DFT results

InAs (indium(III) arsenide) [F4̄3m, no. 216], one-dimensional strain normal to (111), laterally clamped; PBEsol (remark: not checked against measurements); uniaxial-strain ideal strength σ_ideal at the first Cauchy stress maximum: 9.87 GPa; engineering strain at the peak of the tensile stress–strain curve: 16.1 %